crystal & symmetry & system & method & result \\
\hline
CaTbFeCoSi$_{4}$ & No. 11 & (211)-oriented surface & DFT (r2SCAN) & surface energy γ 1.27 J m-2 \\
Tl2CdO2 & P63mc & - & DFT (r2SCAN) & net spin moment 0.00 μ_B/atom \\